First-principles data

Task: estimate the GFN1-xTB (tight binding) result for ordered Ga₀.₇₅Al₀.₂₅As in Cm.
Answer: volume per atom 23.4 A^3/atom

Task: estimate the PBE+U result for Sr₂CaHf₂O₇ in I4mm (on the lattice of Sr2CaTi2O7).
Answer: mh* (harmonic average over directions) 1.293 m_0